Relaxed structures from a DFT study of the Al vacancy at the perfect basal screw dislocation in AlN (P63mc)

They can include metastable forms and reference structures, such as a clean host or a free molecule. Learned potentials proposed many of the starting structures, and made any amorphous part.

The defect in the dipole's cell (Al287N288, charge -2, net moment 1 μB), relaxed in r2SCAN:
575
Lattice="16.2484 -14.9327 1.5532 16.1962 14.9327 -1.5536 0 0 12.4276" pbc="T T T"
N 22.718 7.175 -0.639
Al 10.127 7.765 -0.611
Al 22.73 5.266 -0.544
Al 20.928 7.765 -0.468
Al 11.935 10.228 -0.457
N 20.921 4.712 -0.37
Al 11.939 5.279 -0.393
N 11.924 7.173 -0.446
N 17.318 7.183 -0.364
Al 15.524 7.769 -0.361
N 15.526 9.663 -0.362
N 20.931 9.668 -0.449
Al 17.318 10.257 -0.352
N 15.533 4.687 -0.284
Al 17.325 5.286 -0.292
N 17.318 12.152 -0.281
Al 15.521 12.744 -0.256
N 11.927 2.183 -0.167
Al 20.908 2.81 -0.232
N 17.318 2.201 -0.123
Al 15.531 2.79 -0.135
N 15.559 -0.295 0.112
N 20.877 -0.307 0.108
Al 17.349 0.302 0.083
Al 22.64 0.305 0.145
Al 11.961 0.281 0.157
N 3.776 2.197 0.187
Al 29.039 2.787 0.226
Al 15.564 -2.193 0.258
Al 20.952 -2.198 0.341
N 11.966 -2.802 0.356
N 10.202 -0.318 0.352
N 25.395 2.169 0.383
N 22.721 -2.819 0.519
Al 10.178 -2.205 0.506
Al 7.442 2.78 0.516
N 10.167 -5.271 0.632
Al 22.754 -4.687 0.587
N 7.441 4.674 0.575
Al 25.451 5.259 0.628
N 26.38 -5.275 0.908
Al 6.532 -4.678 0.943
Al 9.225 5.268 0.943
N 9.214 7.161 0.926
Al 23.642 7.757 0.888
N 6.518 -2.775 0.968
Al 26.39 -2.276 1.008
N 26.524 -0.431 0.96
N 23.658 4.681 0.994
Al 23.669 2.753 1.069
N 20.013 7.188 1.1
Al 12.831 7.762 1.12
N 12.837 9.646 1.107
Al 20.02 10.251 1.122
N 28.196 -2.83 1.198
Al 4.727 -2.204 1.18
N 9.178 2.176 1.231
N 12.844 4.681 1.188
Al 20.02 5.289 1.186
N 14.627 7.172 1.192
Al 18.221 7.771 1.182
N 18.222 9.668 1.192
Al 14.622 10.254 1.194
Al 6.482 0.315 1.31
N 18.224 4.697 1.266
Al 14.636 5.279 1.254
N 14.631 12.145 1.279
Al 18.219 12.74 1.281
N 4.719 -0.305 1.38
N 14.626 2.193 1.435
N 20.011 2.204 1.367
Al 12.839 2.788 1.372
Al 18.231 2.796 1.407
N 31.78 -0.292 1.454
Al 1.115 0.303 1.472
Al 28.156 0.3 1.476
N 23.599 -0.327 1.633
Al 14.657 0.293 1.649
N 14.647 -12.731 1.694
Al 18.242 -12.135 1.708
N 12.877 -0.308 1.726
N 18.257 -0.287 1.66
Al 20.06 0.307 1.663
N 18.263 -10.237 1.845
N 14.665 -2.787 1.829
Al 18.266 -2.184 1.817
N 28.133 2.185 1.774
Al 4.684 2.802 1.781
N 12.885 -10.246 1.933
Al 14.666 -9.653 1.863
Al 20.053 -9.643 1.927
N 14.666 -7.753 1.919
Al 18.263 -7.158 1.928
N 18.265 -5.263 1.912
Al 14.665 -4.684 1.914
N 20.051 -2.775 1.909
Al 12.87 -2.206 1.882
Al 9.223 0.262 1.898
N 6.438 2.168 1.938
N 20.055 -7.752 2.01
Al 12.866 -7.17 1.996
N 12.874 -5.275 2.001
Al 20.064 -4.668 1.977
Al 26.325 2.744 2.01
N 9.237 -2.789 2.105
Al 23.69 -2.137 2.055
N 26.415 4.697 2.086
Al 6.509 5.268 2.116
N 9.235 -7.759 2.178
Al 23.671 -7.168 2.221
N 23.677 -5.276 2.171
Al 9.25 -4.697 2.206
N 7.451 -5.266 2.469
Al 25.466 -4.659 2.452
N 25.455 -2.769 2.527
Al 7.454 -2.203 2.51
N 10.155 4.673 2.544
N 22.714 7.184 2.458
Al 10.128 7.767 2.495
Al 22.721 5.279 2.555
Al 20.929 7.768 2.637
Al 11.919 10.263 2.645
N 3.816 -2.784 2.732
N 7.503 -0.304 2.716
N 22.713 2.201 2.731
N 20.92 4.702 2.733
Al 11.939 5.279 2.715
N 11.923 7.169 2.663
N 17.319 7.181 2.742
Al 15.525 7.77 2.746
N 15.527 9.663 2.746
N 20.929 9.67 2.658
Al 29.077 -2.193 2.79
Al 10.151 2.789 2.772
N 15.534 4.688 2.823
Al 17.327 5.284 2.813
Al 17.318 10.257 2.755
N 17.319 12.153 2.826
N 11.926 2.182 2.939
Al 20.944 2.793 2.879
Al 15.522 12.748 2.852
N 2.026 -0.294 2.998
N 29.109 -0.3 2.973
Al 3.807 0.306 2.982
Al 30.87 0.305 3.03
N 17.321 2.203 2.981
Al 15.533 2.79 2.97
N 17.344 -12.731 3.238
N 15.566 -0.294 3.218
N 21.016 -0.268 3.242
Al 17.358 0.305 3.188
Al 22.905 0.33 3.213
Al 15.55 -12.136 3.26
Al 11.96 0.28 3.263
N 3.777 2.197 3.293
Al 29.05 2.812 3.33
N 15.573 -10.237 3.401
Al 17.36 -9.644 3.405
N 17.36 -2.777 3.38
Al 15.568 -2.192 3.364
Al 20.993 -2.158 3.446
N 20.961 -10.235 3.479
Al 11.969 -9.648 3.508
N 17.363 -7.748 3.473
Al 15.567 -7.162 3.471
N 15.571 -5.266 3.467
N 20.975 -5.264 3.544
Al 17.365 -4.672 3.455
N 11.963 -2.808 3.463
N 10.202 -0.32 3.458
N 11.967 -7.745 3.556
Al 20.969 -7.158 3.576
Al 11.958 -4.707 3.564
N 22.769 -2.753 3.637
Al 10.177 -2.209 3.613
N 25.401 2.664 3.612
Al 7.442 2.78 3.623
N 22.757 -7.77 3.749
Al 10.149 -7.213 3.736
N 10.164 -5.29 3.741
Al 22.77 -4.645 3.692
N 7.441 4.675 3.68
Al 25.445 5.08 3.728
N 26.381 -5.279 4.014
Al 9.225 5.27 4.048
N 9.213 7.165 4.032
Al 23.657 7.72 3.995
Al 6.535 -4.69 4.052
N 6.519 -2.783 4.075
Al 26.385 -2.06 4.134
N 23.583 4.761 4.127
Al 23.663 2.856 4.187
N 20.015 7.189 4.207
Al 12.828 7.772 4.221
N 12.831 9.659 4.208
Al 20.018 10.253 4.228
N 28.176 -2.795 4.298
Al 4.729 -2.207 4.286
N 9.178 2.175 4.338
N 12.844 4.681 4.295
Al 20.024 5.289 4.288
N 14.624 7.176 4.298
Al 18.222 7.771 4.287
N 18.221 9.668 4.299
Al 14.618 10.261 4.297
Al 6.482 0.314 4.416
N 18.225 4.701 4.374
Al 14.634 5.281 4.36
N 14.623 12.153 4.385
Al 18.219 12.741 4.388
N 4.72 -0.307 4.486
N 26.545 -0.29 4.509
N 14.625 2.193 4.539
N 20.01 2.216 4.472
Al 12.838 2.788 4.478
Al 18.229 2.8 4.509
N 31.788 -0.287 4.562
Al 1.121 0.305 4.579
Al 28.203 0.335 4.573
Al 20.084 0.321 4.744
N 14.654 -12.724 4.799
Al 18.244 -12.133 4.812
N 12.877 -0.31 4.831
N 18.275 -0.283 4.757
Al 14.657 0.292 4.752
N 18.265 -10.235 4.95
N 14.666 -2.787 4.933
Al 18.276 -2.181 4.917
N 28.182 2.244 4.889
Al 4.684 2.802 4.887
N 12.882 -10.222 5.043
Al 14.668 -9.644 4.97
Al 20.055 -9.639 5.031
N 14.672 -7.747 5.026
Al 18.265 -7.156 5.032
N 18.27 -5.261 5.016
Al 14.666 -4.683 5.019
N 20.064 -2.77 5.003
Al 12.87 -2.21 4.987
N 23.739 -0.27 5.008
Al 9.223 0.261 5.004
N 6.438 2.168 5.044
N 20.058 -7.748 5.112
Al 12.871 -7.167 5.099
N 12.876 -5.272 5.108
Al 20.069 -4.664 5.077
Al 26.394 2.873 5.114
N 9.237 -2.793 5.21
Al 23.693 -2.151 5.213
Al 6.509 5.269 5.221
N 9.24 -7.818 5.289
Al 23.671 -7.16 5.324
N 23.677 -5.265 5.276
Al 9.248 -4.704 5.308
N 26.412 4.766 5.32
Al 25.471 -4.649 5.543
N 7.454 -5.283 5.577
N 25.454 -2.769 5.637
Al 7.455 -2.203 5.615
N 10.155 4.673 5.649
N 22.711 7.202 5.591
Al 10.127 7.772 5.599
Al 22.708 5.303 5.68
Al 20.923 7.774 5.745
Al 11.922 10.263 5.749
N 3.814 -2.782 5.84
N 7.503 -0.304 5.822
Al 11.939 5.282 5.819
N 11.923 7.175 5.767
N 17.317 7.185 5.849
N 20.926 9.674 5.765
Al 29.068 -2.163 5.88
Al 25.472 0.314 5.85
N 22.663 2.212 5.854
Al 10.151 2.789 5.878
N 15.532 4.689 5.929
N 20.911 4.721 5.856
Al 17.325 5.288 5.919
Al 15.523 7.773 5.851
N 15.524 9.667 5.851
Al 17.317 10.258 5.86
N 17.316 12.154 5.933
N 11.926 2.181 6.045
Al 20.912 2.819 5.991
Al 15.518 12.748 5.957
N 2.027 -0.292 6.107
N 29.141 -0.276 6.102
Al 3.808 0.306 6.09
Al 30.892 0.313 6.147
N 17.317 2.204 6.084
Al 15.53 2.791 6.074
N 17.35 -12.729 6.344
N 15.566 -0.294 6.32
Al 17.358 0.305 6.283
Al 15.557 -12.131 6.366
N 20.947 -0.286 6.364
Al 11.959 0.279 6.367
Al 22.719 0.344 6.403
N 3.778 2.197 6.4
Al 29.081 2.815 6.44
N 15.576 -10.232 6.508
Al 17.363 -9.642 6.511
N 17.362 -2.777 6.479
Al 15.569 -2.193 6.467
N 20.961 -10.233 6.584
Al 11.982 -9.628 6.635
N 17.365 -7.747 6.578
Al 15.569 -7.16 6.578
N 15.572 -5.264 6.573
Al 17.367 -4.672 6.559
N 11.964 -2.808 6.569
Al 20.968 -2.181 6.56
N 10.201 -0.321 6.563
N 25.406 2.225 6.629
N 11.975 -7.732 6.665
Al 20.966 -7.16 6.681
N 20.969 -5.266 6.651
Al 11.959 -4.707 6.669
Al 10.178 -2.209 6.716
Al 7.442 2.78 6.728
Al 10.151 -7.213 6.815
N 10.165 -5.289 6.844
Al 22.765 -4.658 6.803
N 22.747 -2.767 6.759
N 7.44 4.674 6.786
N 22.756 -7.767 6.852
Al 25.445 5.298 6.863
N 26.38 -5.269 7.12
N 9.213 7.163 7.136
Al 23.637 7.773 7.111
Al 6.534 -4.688 7.151
N 6.519 -2.781 7.179
Al 26.387 -2.148 7.234
N 23.652 4.715 7.217
Al 9.224 5.268 7.154
Al 23.669 2.808 7.275
N 20.01 7.197 7.318
Al 12.828 7.772 7.326
N 12.83 9.662 7.313
Al 20.018 10.254 7.335
N 28.175 -2.782 7.407
Al 4.729 -2.206 7.393
N 9.178 2.175 7.444
N 12.843 4.681 7.4
Al 20.011 5.3 7.402
N 14.623 7.178 7.404
Al 18.217 7.775 7.396
N 18.22 9.671 7.406
Al 14.619 10.259 7.404
N 26.414 -0.278 7.475
Al 6.482 0.314 7.523
N 18.218 4.703 7.483
Al 14.633 5.282 7.466
N 14.621 12.153 7.493
Al 18.218 12.741 7.495
N 4.72 -0.306 7.594
Al 28.17 0.31 7.645
N 14.624 2.193 7.645
N 19.989 2.213 7.58
Al 12.837 2.787 7.583
Al 18.214 2.803 7.617
N 31.791 -0.289 7.682
Al 1.123 0.305 7.692
N 14.678 -12.719 7.913
Al 18.245 -12.134 7.921
N 12.875 -0.308 7.935
N 18.245 -0.289 7.866
Al 14.654 0.292 7.855
Al 20.031 0.32 7.863
N 14.665 -2.787 8.038
Al 18.26 -2.187 8.026
N 28.158 2.217 7.975
Al 4.684 2.801 7.995
N 18.264 -10.235 8.058
Al 14.679 -9.642 8.082
Al 20.054 -9.642 8.137
N 14.673 -7.745 8.135
Al 18.263 -7.159 8.14
N 18.263 -5.265 8.123
Al 14.667 -4.683 8.126
N 20.045 -2.782 8.112
Al 12.87 -2.207 8.091
N 23.703 -0.28 8.113
Al 9.224 0.26 8.11
N 12.899 -10.221 8.163
N 20.056 -7.751 8.218
Al 12.871 -7.164 8.212
N 12.875 -5.27 8.219
Al 20.061 -4.674 8.185
N 6.439 2.168 8.151
Al 26.37 2.811 8.165
N 9.239 -2.787 8.316
Al 23.672 -2.171 8.327
Al 6.507 5.263 8.327
N 9.231 -7.734 8.414
Al 23.669 -7.168 8.43
N 23.675 -5.272 8.385
Al 9.251 -4.696 8.411
N 26.379 4.705 8.37
N 7.45 -5.254 8.69
Al 25.466 -4.664 8.653
N 25.45 -2.772 8.745
Al 7.455 -2.203 8.72
N 22.716 7.186 8.689
Al 10.127 7.761 8.704
N 10.154 4.673 8.756
Al 22.722 5.281 8.774
N 3.815 -2.782 8.947
N 7.504 -0.304 8.929
N 22.652 2.196 8.943
Al 11.939 5.279 8.926
N 11.924 7.171 8.872
Al 20.925 7.772 8.854
N 20.929 9.673 8.872
Al 11.921 10.251 8.861
Al 29.069 -2.179 8.996
Al 25.417 0.29 9.004
Al 10.151 2.788 8.985
N 15.529 4.69 9.036
N 20.918 4.717 8.954
Al 17.321 5.289 9.028
N 17.316 7.185 8.957
Al 15.522 7.772 8.958
N 15.524 9.666 8.957
Al 17.317 10.258 8.968
N 17.316 12.154 9.04
Al 20.902 2.816 9.092
Al 15.519 12.747 9.064
N 2.027 -0.294 9.218
N 29.085 -0.288 9.191
Al 3.807 0.306 9.198
Al 30.86 0.304 9.247
N 11.927 2.183 9.153
N 17.309 2.203 9.193
Al 15.525 2.792 9.182
N 15.552 -0.296 9.428
Al 17.337 0.304 9.393
N 17.354 -12.73 9.455
Al 15.564 -12.132 9.48
N 20.917 -0.296 9.461
Al 11.961 0.28 9.475
Al 22.685 0.33 9.516
N 3.778 2.197 9.509
Al 29.057 2.796 9.542
N 15.579 -10.235 9.621
Al 17.365 -9.644 9.621
N 17.352 -2.782 9.588
Al 15.562 -2.194 9.575
N 20.959 -10.236 9.691
Al 11.969 -9.647 9.733
N 17.364 -7.75 9.687
Al 15.568 -7.162 9.688
N 15.568 -5.267 9.682
Al 17.362 -4.676 9.668
N 11.967 -2.8 9.677
Al 20.95 -2.193 9.667
N 10.202 -0.318 9.671
N 25.389 2.204 9.698
N 11.959 -7.745 9.774
Al 20.963 -7.169 9.789
N 20.961 -5.277 9.757
Al 11.965 -4.695 9.779
Al 10.178 -2.206 9.824
Al 7.442 2.781 9.836
Al 10.158 -7.168 9.941
Al 22.755 -4.675 9.911
N 22.73 -2.786 9.858
N 7.44 4.675 9.894
N 22.753 -7.775 9.957
N 10.167 -5.266 9.957
Al 25.443 5.271 9.955
N 26.38 -5.281 10.224
N 9.215 7.162 10.245
Al 23.64 7.762 10.215
Al 6.531 -4.675 10.264
N 6.518 -2.773 10.289
N 23.651 4.697 10.314
Al 9.226 5.267 10.263
Al 26.376 -2.177 10.358
Al 23.651 2.792 10.377
N 20.012 7.193 10.423
Al 12.83 7.763 10.433
N 12.835 9.649 10.417
Al 20.019 10.252 10.443
N 28.17 -2.794 10.521
Al 4.727 -2.203 10.501
N 12.843 4.682 10.509
Al 20.017 5.296 10.508
N 14.625 7.174 10.512
Al 18.219 7.773 10.503
N 18.221 9.67 10.513
Al 14.622 10.255 10.512
N 26.383 -0.302 10.551
Al 6.482 0.316 10.63
N 9.178 2.176 10.552
N 18.22 4.703 10.588
Al 14.634 5.28 10.575
N 14.626 12.148 10.599
Al 18.218 12.74 10.602
N 4.72 -0.305 10.702
N 19.986 2.211 10.683
Al 12.838 2.788 10.693
Al 18.212 2.803 10.724
N 31.774 -0.29 10.78
Al 1.113 0.303 10.795
Al 28.138 0.292 10.765
N 14.625 2.194 10.756
N 14.657 -12.727 11.015
Al 18.245 -12.135 11.031
N 12.875 -0.306 11.046
N 18.224 -0.293 10.968
Al 14.655 0.293 10.968
Al 20.004 0.315 10.964
N 14.664 -2.787 11.149
Al 18.253 -2.19 11.134
N 23.665 -0.292 11.149
N 28.142 2.197 11.079
Al 4.684 2.801 11.103
N 18.264 -10.237 11.167
Al 14.668 -9.65 11.187
Al 20.054 -9.645 11.246
N 14.666 -7.751 11.241
Al 18.261 -7.161 11.248
N 18.258 -5.269 11.231
Al 14.666 -4.684 11.235
N 20.035 -2.793 11.218
Al 12.871 -2.203 11.202
Al 9.224 0.262 11.218
N 12.881 -10.237 11.261
N 20.054 -7.755 11.327
Al 12.866 -7.172 11.32
N 12.873 -5.275 11.325
Al 20.056 -4.682 11.294
N 6.438 2.169 11.258
Al 26.355 2.784 11.275
N 9.236 -2.781 11.425
Al 23.651 -2.19 11.426
Al 6.508 5.264 11.438
N 9.237 -7.753 11.51
Al 23.666 -7.183 11.536
N 23.667 -5.295 11.487
Al 9.248 -4.685 11.524
N 26.375 4.683 11.452
N 7.451 -5.262 11.793
Al 25.453 -4.695 11.756
N 25.427 -2.814 11.836
Al 7.454 -2.197 11.83
N 10.155 4.673 11.865
N 7.503 -0.3 12.037
N 22.655 2.19 12.037
N 3.815 -2.783 12.054
Al 29.074 -2.191 12.11
Al 25.321 0.27 12.148
Al 10.151 2.789 12.093
N 2.024 -0.294 12.32
N 29.084 -0.299 12.295
Al 3.805 0.306 12.304
Al 30.858 0.302 12.354
N 17.344 -12.732 12.561
Al 15.55 -12.138 12.585
N 15.573 -10.24 12.724
Al 17.361 -9.646 12.728
N 17.356 -2.779 12.702
N 20.96 -10.235 12.8
Al 11.963 -9.66 12.84
N 17.362 -7.751 12.795
Al 15.565 -7.164 12.794
N 15.569 -5.268 12.79
Al 17.363 -4.675 12.777
N 11.957 -7.755 12.88
Al 20.961 -7.17 12.898
N 20.956 -5.281 12.867
Al 11.963 -4.696 12.885
Al 10.156 -7.176 13.047
N 22.754 -7.774 13.07
